Computed values

At the r2SCAN level, a (110)-oriented cubic cadmium selenide surface (F-43m, #216) (6.5 Å thick film) shows a computed electronic band gap of 1.86 eV. In experiments on bulk CdSe (sphalerite, F-43m), the band gap is 1.7 eV (300 K, direct). At the r²SCAN+D3(BJ)-ATM level, TiNb5Ge2 (Amm2, #38) shows an E_form of -0.31 eV atom⁻¹. At the HSE03 level, NiCu2Al (P4/mmm) shows an electronic density of states near the Fermi level (within about 0.4 eV) of 0.331 states/eV per atom, a modulus of rigidity (Hill average) of 56.89 GPa, an isotropic Young's modulus in the Voigt–Reuss–Hill (VRH) scheme of 151.3 GPa, an elastic stiffness c11 of 187.2 GPa, an elastic stiffness c12 of 151.0 GPa and an elastic stiffness c13 of 115.4 GPa. According to HISS, the (11-20) surface of CoNiCu2 (P-6m2) (7.4 Å film) (remark: doubtful: the cells may be in different spin or electronic states, so their differences needn't come from the stated change) has a magnetic moment per atom of 0.74 Bohr magnetons per atom.